[DFT (r2SCAN)] cubic AlTiIrTa in F-43m (remark: not the ground state): softest optical mode frequency at q = 0 (negative if unstable) = 145.8 cm-1
[GFN1-xTB (tight binding)] In5P3As2 in I-4m2: softest optical mode frequency at q = 0 (negative if unstable) = 30.34 cm-1
[PET-MAD-S 1.6 (machine-learned potential)] rhombohedral AlB3As4 in R3m, on the lattice of AlB3P4: softest optical mode frequency at q = 0 (negative if unstable) = 52.40 cm-1
[DFT (PBEsol)] tetragonal SnCdCu2Te4 in I-42m: softest optical mode frequency at q = 0 (negative if unstable) = 41.67 cm-1
[DFT (PBEsol)] tetragonal Pb3SnO4 in I4mm (remark: doubtful: it relaxed to a cell whose proportions differ from the given one's by over 8%): softest optical mode frequency at q = 0 (negative if unstable) = 64.17 cm-1
[PET-OMat-S (machine-learned potential)] trigonal Al2Ga2AsP3 in P3m1: softest optical mode frequency at q = 0 (negative if unstable) = 55.85 cm-1
[DFT (PBEsol)] monoclinic Pt3NiLa4Si4 in C2, at 1 GPa: softest optical mode frequency at q = 0 (negative if unstable) = 61.51 cm-1
[PET-MAD-S 1.6 (machine-learned potential)] hexagonal Na2ZrF6 (sodium hexafluorozirconate) in P-62m: softest optical mode frequency at q = 0 (negative if unstable) = 57.46 cm-1
[DFT (PBEsol)] tetragonal Al4NP2Sb in P-4m2, +0.8% biaxial strain in the (110) plane: softest optical mode frequency at q = 0 (negative if unstable) = 59.14 cm-1
[PET-MAD-S 1.6 (machine-learned potential)] cubic GaOsMoLi in F-43m, on the lattice of LiMoOsAl: softest optical mode frequency at q = 0 (negative if unstable) = 176.7 cm-1
[rVV10] monoclinic PdSeO3 (palladium selenite) in P21/m: softest optical mode frequency at q = 0 (negative if unstable) = 98.00 cm-1
[DFT (PBEsol)] orthorhombic Mo2Nb in Cmcm, at 2 GPa: softest optical mode frequency at q = 0 (negative if unstable) = 145.5 cm-1
[MACE-MPA-0 (machine-learned potential)] rhombohedral Zn2CdMgSe4 in R3m: softest optical mode frequency at q = 0 (negative if unstable) = 32.50 cm-1
[DFT (r2SCAN)] monoclinic Zn2SrF6 in C2/m, -2.4% biaxial strain in the (001) plane: softest optical mode frequency at q = 0 (negative if unstable) = 77.44 cm-1, mean electronic dielectric constant ε_∞ = 2.167, n_∞ (orientational average) = 1.472
[GAM] monoclinic CdGeAsSb in Cc, +2% biaxial strain in the (100) plane: softest optical mode frequency at q = 0 (negative if unstable) = 43.29 cm-1
[DFT (PBEsol)] Ti3NbC2N2 in Pmm2: softest optical mode frequency at q = 0 (negative if unstable) = -52.24 cm-1